Computed values

Q: What does ωB97M-V/SMD//B3LYP-D4 give for the intermediate in the aqueous cleavage of the B-O bond of [B(OH)F2-OSiH3]⁻ (a cluster model of borosilicate glass) by F⁻ (3 further explicit waters, etchant at 1 mol/L, dissociative path; at this point: with the bond broken and nothing in its place) (remark: continuum solvation is poor at so high a charge)?
A: The IAO partial charge of the central B is 1.12 e and the q$_{IAO}$(leaving O) is -1.11 e.

Q: What does GGA-PBEsol give for SrTiO$_{3}$ (perovskite, 4 f.u. cell, 1 Hf in place of Ti) ((110) film, +2% biaxial strain, space group P1, pseudocubic axes with a ≤ b, single domain, T = 0 K, constant strain) (remark: the same calculation in r2SCAN+rVV10 missed its lab check; a very soft mode makes the permittivity uncertain normal to the film; for one orientation of the dopants; the cell is polar, so this may be a frozen ferroelectric's response; omits the quantum motion that keeps real SrTiO3 non-polar)?
A: The directionally averaged static relative permittivity ε$_{r}$ is 71.0, the total (electronic + ionic) out-of-plane dielectric constant is 78.9, the ε$_{s}$ along a is 94.0, the static relative permittivity along the b axis is 70.2 and the static permittivity ε$_{c}$ is 48.8.

Task: estimate the rev-vdW-DF2 with spin-orbit coupling result for a WS$_{2}$–MoS$_{2}$–WS$_{2}$ trilayer slab with atomic planes in the sequence AbA BcB AbA (stacking listed bottom to top, anions in uppercase, layers strained to a common in-plane lattice constant) (remark: not checked against measurements).
Answer: Γ-point valence band edge referenced to the upper vacuum level -5.462 eV, layer-projected weight of the valence band maximum (VBM) on layer 1 from the bottom 23 %, layer-projected weight of the valence band maximum (VBM) on layer 2 from the bottom 55 %, layer-projected weight of the valence band maximum (VBM) on layer 3 from the bottom 23 %, conduction band minimum at 0.53 of the way along Γ–K relative to the top vacuum level -4.378 eV and fraction of the CBM probability density in layer 1 from the bottom 24 %

Task: estimate the harmonic transition-state theory on rev-vdW-DF2 result for the elementary step Rh(CH$_{2}$CHCH$_{2}$)$_{2}$* → Rh(CH$_{2}$CHCH$_{2}$)* + CH$_{2}$CHCH$_{2}$* on RhAl(110) with mixed Al/Rh termination (remark: this method missed its lab check on barriers).
Answer: log10 of the rate constant of the forward reaction in s⁻¹ at 200 °C 6.6, log10 of the rate constant of the forward reaction in s⁻¹ at 300 °C 7.9, log10 of the rate constant of the forward reaction in s⁻¹ at 400 °C 8.9 and log10 of the reverse rate constant in s⁻¹ at 300 °C, per site at unit coverages 8.0

Q: What does ωB97M-V/SMD//B3LYP-D4 with no outer waters and a literature proton hydration energy give for the dissociation of aqueous [Cr(OH)(H$_{2}$O)$_{5}$]²⁺ into [Cr(OH)$_{2}$(H$_{2}$O)$_{4}$]⁺ and H⁺ (remark: this method missed its lab check; the method's mean absolute error on like measurements is 4.1 log units)?
A: The −log K$_{a}$ at 25 °C is -0.2 and the standard free energy of reaction (ΔG°_r, 25 °C) is -1.4 kJ mol⁻¹.

Q: What does RPBE//rev-vdW-DF2 give for CHCCHCCH on the Si-terminated PtSi(011) surface (axes b < a < c) (remark: the same calculation in rev-vdW-DF2 missed its lab check)?
A: The formation energy referenced to gas-phase CH$_{4}$ and H$_{2}$ is 8.15 eV.

Q: What does ωB97X-D3(BJ) give for gaseous SiF3 (name: silicon trifluoride)?
A: The charge on the Si atom from Hirshfeld population analysis (HPA) is 0.55 e, the net charge on each F atom from Hirshfeld population analysis is -0.18 e, the Hirshfeld atomic spin population of silicon is 0.78 and the Hirshfeld spin density on each fluorine atom is 0.07.

Task: estimate the LC-ωPBE-D3(BJ)/SMD//B3LYP-D4 result for neutral aqueous hydrolysis of Ge(GeH$_{3}$)$_{2}$(OH)–SiH$_{3}$ (a cluster mimicking SiGe) at the Ge–Si bond (3 additional explicit water molecules, pure water, direct pathway without an adduct) (remark: this method missed its lab check; the change with temperature is unreliable; ωB97M-V's barriers for Ge and SiGe are far above those from measured etch rates).
Answer: decadic logarithm of the Eyring–Polanyi rate per bond in s⁻¹ at 80 °C in neat water -14.7 and decadic logarithm of the Eyring–Polanyi rate per bond in s⁻¹ at 160 °C in neat water -11.1